{"compound": "vacancy-compensated Bi-doped HfO2 in the antipolar Pbca structure, 6.25% Bi on cation sites, 1.56% V_O on O sites", "system": "stress-free, one quasi-random Hf30Bi2O63 cell", "method": "r2SCAN", "remark": "not checked against measurements", "energy relative to the polar o-phase (Pca2_1) [meV per formula unit]": -8.6}
{"compound": "vacancy-compensated Ga-doped ZrO2 in the antipolar Pbca structure, 6.25% Ga on cation sites, 1.56% V_O on O sites", "system": "stress-free, one quasi-random Zr30Ga2O63 cell", "method": "LDA", "remark": "not checked against measurements", "energy relative to the polar o-phase (Pca2_1) [meV per formula unit]": 3.1}
{"compound": "lutetium and tantalum co-doped Hf0.5Zr0.5O2, monoclinic P21/c polymorph, 6.25% and 6.25% of cation sites respectively", "system": "stress-free, one quasi-random Hf14Zr14Lu2Ta2O64 cell", "method": "r2SCAN+rVV10", "remark": "not checked against measurements", "energy relative to the polar o-phase (Pca2_1) [meV per formula unit]": -35.4}
{"compound": "tetragonal (P42/nmc) HfO2 with N on 6.25% of the anion sites and compensating vacancies on 3.12% of the O sites", "system": "stress-free, Hf32O58N4 cell", "method": "PBEsol", "remark": "the same calculation in r2SCAN+rVV10 missed its lab check; the tetragonal cell is distorted, and is tetragonal only on average", "energy relative to the polar o-phase (Pca2_1) [meV per formula unit]": 15.4}
{"compound": "HfO2 in the tetragonal P42/nmc structure with Ba replacing 9.38% of the cations, charge-balanced by vacancies on 4.69% of the O sites", "system": "stress-free, one quasi-random Hf29Ba3O61 cell", "method": "r2SCAN", "remark": "the same calculation in r2SCAN+rVV10 missed its lab check; a more distorted form of the stress-free polar phase is lower; the tetragonal cell is distorted, and is tetragonal only on average", "energy relative to the polar o-phase (Pca2_1) [meV per formula unit]": -67.7}
{"compound": "monoclinic (P21/c) ZrO2 with Gd on 3.12% of the cation sites and F on 1.56% of the anion sites", "system": "stress-free, one quasi-random Zr31GdO63F cell", "method": "r2SCAN", "remark": "not checked against measurements", "energy relative to the polar o-phase (Pca2_1) [meV per formula unit]": -45.8}
{"compound": "vacancy-compensated Mg-doped HfO2 in the antipolar Pbca structure, 3.12% Mg on cation sites, 1.56% V_O on O sites", "system": "stress-free, one quasi-random Hf31MgO63 cell", "method": "LDA", "remark": "not checked against measurements", "energy relative to the polar o-phase (Pca2_1) [meV per formula unit]": -15.2}
{"compound": "antipolar Pbca-Hf0.5Zr0.5O2 with 18.8% of the host cations replaced by tin", "system": "stress-free, one quasi-random Hf13Zr13Sn6O64 cell", "method": "PBEsol", "remark": "not checked against measurements", "energy relative to the polar o-phase (Pca2_1) [meV per formula unit]": -8.2}
{"compound": "monoclinic (P21/c) ZrO2 with In on 3.12% of the cation sites and Nb on 3.12% of the cation sites", "system": "stress-free, one quasi-random Zr30InNbO64 cell", "method": "LDA", "remark": "not checked against measurements", "energy relative to the polar o-phase (Pca2_1) [meV per formula unit]": -36.8}
{"compound": "monoclinic ZrO2 (P21/c) with compensating vacancies on 3.12% of the O sites and 12.5 cat.% Y successively filling adjacent cation planes perpendicular to the b axis of the polar phase", "system": "stress-free, Zr28Y4O62 cell", "method": "r2SCAN", "remark": "not checked against measurements; the polar phase is strongly distorted", "energy relative to the polar o-phase (Pca2_1) [meV per formula unit]": -15.0}
{"compound": "antipolar orthorhombic (Pbca) HfO2 with In on 6.25% of the cation sites and compensating vacancies on 1.56% of the O sites", "system": "stress-free, one quasi-random Hf30In2O63 cell", "method": "r2SCAN", "remark": "not checked against measurements", "energy relative to the polar o-phase (Pca2_1) [meV per formula unit]": -11.6}
{"compound": "monoclinic (P21/c) HfO2 with Pb on 9.38% of the cation sites and compensating vacancies on 4.69% of the O sites", "system": "stress-free, one quasi-random Hf29Pb3O61 cell", "method": "LDA", "remark": "not checked against measurements", "energy relative to the polar o-phase (Pca2_1) [meV per formula unit]": -11.7}
{"compound": "antipolar orthorhombic (Pbca) ZrO2 where Ge occupies 3.12% of the cation sites and uncompensated vacancies occupy 3.12% of the O sites", "system": "stress-free, one quasi-random Zr31GeO62 cell", "method": "r2SCAN", "remark": "not checked against measurements", "energy relative to the polar o-phase (Pca2_1) [meV per formula unit]": 3.2}
{"compound": "non-polar orthorhombic (Pbcn) HfO2 with Sc on 6.25% of the cation sites, compensating vacancies on 1.56% of the O sites and uncompensated vacancies on 1.56% of the O sites", "system": "stress-free, one quasi-random Hf30Sc2O62 cell", "method": "PBEsol", "remark": "not checked against measurements", "energy relative to the polar o-phase (Pca2_1) [meV per formula unit]": 86.5}
{"compound": "P42/nmc tetragonal HfO2 containing 6.25% yttrium and 6.25% niobium on the metal sites", "system": "stress-free, one quasi-random Hf28Y2Nb2O64 cell", "method": "r2SCAN", "remark": "the same calculation in r2SCAN+rVV10 missed its lab check", "energy relative to the polar o-phase (Pca2_1) [meV per formula unit]": 50.4}
{"compound": "aluminum- and tantalum-codoped HfO2, space group Pbcn (No. 60), cation-site fractions 12.5% Al and 12.5% Ta", "system": "stress-free, one quasi-random Hf24Al4Ta4O64 cell", "method": "LDA", "remark": "not checked against measurements", "energy relative to the polar o-phase (Pca2_1) [meV per formula unit]": 39.2}
{"compound": "P21/c-phase ZrO2 with 3.12% of cation sites La, 3.12% of cation sites Al and 1.56% of O sites vacant to compensate charge", "system": "stress-free, one quasi-random Zr30LaAlO63 cell", "method": "r2SCAN", "remark": "not checked against measurements", "energy relative to the polar o-phase (Pca2_1) [meV per formula unit]": -35.0}
{"compound": "N-doped antipolar Pbca Hf0.5Zr0.5O2 (3.12% of anion sites) with charge-compensating vacancies on 1.56% of the O sites", "system": "stress-free, one quasi-random Hf16Zr16O61N2 cell", "method": "HSE06 on r2SCAN+rVV10 geometries", "remark": "not checked against measurements", "energy relative to the polar o-phase (Pca2_1) [meV per formula unit]": -7.3}
{"compound": "monoclinic (P21/c) HfO2 with Gd on 6.25% of the cation sites and Nb on 6.25% of the cation sites", "system": "stress-free, one quasi-random Hf28Gd2Nb2O64 cell", "method": "r2SCAN+rVV10", "remark": "not checked against measurements", "energy relative to the polar o-phase (Pca2_1) [meV per formula unit]": -33.0}
{"compound": "tetragonal (P42/nmc) ZrO2 co-doped with La on 6.25% and Ga on 6.25% of the cation sites, with compensating vacancies on 3.12% of the O sites", "system": "stress-free, one quasi-random Zr28La2Ga2O62 cell", "method": "PBEsol", "remark": "the same calculation in r2SCAN+rVV10 missed its lab check; the polar phase is strongly distorted", "energy relative to the polar o-phase (Pca2_1) [meV per formula unit]": -34.3}
{"compound": "tantalum and nitrogen co-doped monoclinic ZrO2 (P21/c) with cation-site and anion-site dopant fractions of 3.12% and 1.56% respectively", "system": "stress-free, one quasi-random Zr31TaO63N cell", "method": "r2SCAN+rVV10", "remark": "not checked against measurements", "energy relative to the polar o-phase (Pca2_1) [meV per formula unit]": -37.0}
{"compound": "non-polar orthorhombic (Pbcn) HfO2 with Al on 12.5% of the cation sites and compensating vacancies on 3.12% of the O sites, with the dopants filling adjacent cation planes in turn, normal to the polar phase's b axis", "system": "stress-free, Hf28Al4O62 cell", "method": "r2SCAN", "remark": "not checked against measurements", "energy relative to the polar o-phase (Pca2_1) [meV per formula unit]": 26.4}
{"compound": "tetragonal (P42/nmc) Hf0.5Zr0.5O2 co-doped with La on 6.25% and Ga on 6.25% of the cation sites, with compensating vacancies on 3.12% of the O sites", "system": "stress-free, one quasi-random Hf14Zr14La2Ga2O62 cell", "method": "PBEsol", "remark": "the same calculation in r2SCAN+rVV10 missed its lab check", "energy relative to the polar o-phase (Pca2_1) [meV per formula unit]": -23.5}
{"compound": "ZrO2 in the monoclinic P21/c structure, cation sublattice 12.5% occupied by Nb and 3.12% vacant to compensate the dopant charge", "system": "stress-free, one quasi-random Zr27Nb4O64 cell", "method": "PBEsol", "remark": "not checked against measurements", "energy relative to the polar o-phase (Pca2_1) [meV per formula unit]": -60.0}
{"compound": "vacancy-compensated Mg-doped Hf0.5Zr0.5O2 in the antipolar Pbca structure, 3.12% Mg on cation sites, 1.56% V_O on O sites", "system": "stress-free, one quasi-random Zr16Hf15MgO63 cell", "method": "LDA", "remark": "not checked against measurements", "energy relative to the polar o-phase (Pca2_1) [meV per formula unit]": -12.5}
{"compound": "ZrO2:Ti (18.8 cat%) in the monoclinic P21/c phase", "system": "stress-free, one quasi-random Zr26Ti6O64 cell", "method": "r2SCAN", "remark": "not checked against measurements", "energy relative to the polar o-phase (Pca2_1) [meV per formula unit]": -57.5}
{"compound": "monoclinic ZrO2, space group P21/c, doped with bismuth (18.8% of cation sites) and containing 4.69% compensating oxygen vacancies", "system": "stress-free, one quasi-random Zr26Bi6O61 cell", "method": "LDA", "remark": "not checked against measurements; a more distorted form of the stress-free polar phase is lower", "energy relative to the polar o-phase (Pca2_1) [meV per formula unit]": 4.8}
{"compound": "scandium- and niobium-codoped HfO2, space group Pbcn (No. 60), cation-site fractions 12.5% Sc and 12.5% Nb", "system": "stress-free, one quasi-random Hf24Sc4Nb4O64 cell", "method": "r2SCAN", "remark": "not checked against measurements", "energy relative to the polar o-phase (Pca2_1) [meV per formula unit]": -1.9}
{"compound": "Sc/Nb-codoped ZrO2 in the antipolar Pbca phase, 3.12 cation% Sc and 3.12 cation% Nb", "system": "stress-free, one quasi-random Zr30ScNbO64 cell", "method": "HSE06 on r2SCAN+rVV10 geometries", "remark": "not checked against measurements", "energy relative to the polar o-phase (Pca2_1) [meV per formula unit]": -6.8}
{"compound": "monoclinic (P21/c) ZrO2 with La on 12.5% of the cation sites and compensating vacancies on 3.12% of the O sites, with the dopants clustered on neighbouring sites", "system": "stress-free, Zr28La4O62 cell", "method": "r2SCAN+rVV10", "remark": "not checked against measurements; the polar phase is strongly distorted; a more distorted form of the stress-free monoclinic phase is lower", "energy relative to the polar o-phase (Pca2_1) [meV per formula unit]": -0.1}
{"compound": "monoclinic HfO2, space group P21/c, doped with indium (12.5% of cation sites) and containing 3.12% compensating oxygen vacancies", "system": "stress-free, one quasi-random Hf28In4O62 cell", "method": "r2SCAN", "remark": "not checked against measurements", "energy relative to the polar o-phase (Pca2_1) [meV per formula unit]": -54.9}
{"compound": "P42/nmc-phase ZrO2 with 4.69% O-site vacancies left uncompensated", "system": "stress-free, Zr32O61 cell", "method": "r2SCAN", "remark": "the same calculation in r2SCAN+rVV10 missed its lab check", "energy relative to the polar o-phase (Pca2_1) [meV per formula unit]": 17.3}